First-principles data

compound & space group & system & functional & result \\
\hline
Cd2MgZn3Se6 & P1 & on the lattice of Cd2MgZn3S6 & HSEsol & theoretical VBM–CBM gap 2.58 eV \\
L12 FePd3 & Pm-3m, no. 221 & +3% biaxial strain in the (110) plane & HSE06 hybrid DFT & softest optical mode frequency at q = 0 (negative if unstable) 102.0 1/cm \\